Simulation summary

r²SCAN+rVV10 run on tetragonal Na2CuVS4 (P-42m) finished: computed E_gap = 1.4 eV
r²SCAN, of the electrons alone, at long wavelengths run on tetragonal CeGeO4 (I4_1/amd) finished: refraction index = 2.314, optical birefringence = 0.017
HSE06 run on Sn2OF2 (C2/m) finished: computed lowest direct bandgap = 3.27 eV
r²SCAN+rVV10 run on orthorhombic Cd2SnO4 finished: computed Kane energy at the minimum direct band gap = 0.00 eV
r²SCAN run on RhBO3 (R-3c) finished: net magnetization = 0.0 μB/atom
r²SCAN run on AgReO4 (I41/a) finished: ρ = 7.13 g/cc, E_hull (compound itself excluded from the hull) = -147 meV per atom, atomisation energy per atom = 5.04 eV/atom [experiment: density 7.05 g/cm³ (298 K)]
r²SCAN+rVV10 run on monoclinic In2Si2O7 (C2/m) finished: enthalpy of formation = -2.6 eV/atom
r²SCAN+rVV10 run on monoclinic LiSO3F (C2/m) finished: enthalpy of formation = -2.0 eV/atom